Computed values

## La$_{2}$PdAl$_{6}$, (10-10) film, ≈10-Å-thick layer, indices in the ordered crystal's lattice basis
vdW-DF-cx results
average DOS within approximately ±0.2 eV of the Fermi level: 0.500 states/eV per atom